Computed values

compound; symmetry; functional; CBM effective mass [m_e]
Hf3GeO8; No. 215; PBE; 1.45